DFT results

O1 Zn1 Zr3 (Cmcm, #63) by DFT-r2SCAN -> dNN(Zr–O) 2.28 Å, dNN(Zr–Zn) 2.79 Å
K7Au3O2 (I4/mmm) by DFT-r2SCAN -> dNN(K–O) 2.55 Å, dNN(K–Au) 3.36 Å
In4 Ni1 Rh1 Sr2 (Amm2, #38) by DFT-r2SCAN -> dNN(Ni–In) 2.69 Å, dNN(Rh–In) 2.77 Å, dNN(Sr–Ni) 3.03 Å, dNN(Sr–Rh) 3.03 Å
ordered Cs₀.₅Li₀.₅InBr₄ (R32, #155) by r2SCAN+rVV10 -> dNN(In–Br) 2.52 Å, dNN(Li–Br) 2.86 Å, dNN(Cs–Br) 3.91 Å
Li2UTi2S6 (C2/m) by DFT-r2SCAN -> dNN(Ti–S) 2.49 Å, dNN(Li–S) 2.56 Å, dNN(U–S) 2.66 Å
Al2 Au7 Cu2 (C2/m, #12) by DFT-r2SCAN -> dNN(Au–Al) 2.56 Å, dNN(Cu–Au) 2.65 Å
Au1 Cl1 Rb2 (Cmcm, #63) by r2SCAN+rVV10 -> nearest-neighbour Au–Au distance 2.92 Å, dNN(Rb–Cl) 3.18 Å
Pd1 Pt1 Zn2 (P4/mmm, #123) by DFT-r2SCAN -> dNN(Pd–Zn) 2.65 Å, dNN(Pt–Zn) 2.65 Å
TbOsB4 (Pbam) by DFT-r2SCAN -> nearest-neighbour B–B distance 1.71 Å, dNN(Os–B) 2.26 Å, dNN(Tb–B) 2.65 Å
Ag1 Ca2 Ir1 N1 (P4/mmm, #123) by DFT-r2SCAN -> dNN(Ir–N) 1.88 Å, dNN(Ca–N) 2.53 Å, dNN(Ca–Ag) 3.15 Å
Co1 Ga3 Ti12 (Pmm2, #25) by DFT-r2SCAN -> dNN(Ti–Co) 2.62 Å, nearest-neighbour Ti–Ti distance 2.67 Å, dNN(Ti–Ga) 2.82 Å
Bi5 In1 Sr2 (I4/mmm, #139) by r2SCAN+rVV10 -> nearest-neighbour Bi–Bi distance 3.51 Å, dNN(In–Bi) 3.51 Å, dNN(Sr–Bi) 3.51 Å
Br6 Na2 Pu1 (Pnnm, #58) by r2SCAN+U -> dNN(Pu–Br) 2.77 Å, dNN(Na–Br) 2.94 Å
Sc2WC3 (Pbam) by DFT-r2SCAN -> nearest-neighbour C–C distance 1.57 Å, dNN(W–C) 2.08 Å, dNN(Sc–C) 2.26 Å
Np1 Rb3 S6 Sc2 (C2/m, #12) by r2SCAN+rVV10 -> dNN(Sc–S) 2.63 Å, dNN(Np–S) 2.79 Å, dNN(Rb–S) 3.20 Å
Rb2Y2PuS6 (C2/m) by r2SCAN+rVV10 -> dNN(Pu–S) 2.69 Å, dNN(Y–S) 2.74 Å, dNN(Rb–S) 3.33 Å